| crystal | symmetry | theory | result |
|---|---|---|---|
| Ti2WZrGe4 | I-4m2, no. 119 | r2SCAN | density of states within about 0.2 eV of the Fermi level 0.551 states/eV per atom |
| Li4BrCl3 | Pm-3m | PBE | bulk modulus 30 GPa |